With r²SCAN, we obtain for a Pt-for-Ta substitution in AlCTa2 in P63/mmc a local magnetic moment on Pt of 0 Bohr magnetons, a V_rel of 2.0 Å^3, a d_min(Pt-Al) of 2.44 angstrom, a d_min(Pt-C) of 2.72 angstrom and a d_min(Pt-Ta) of 3.12 angstrom.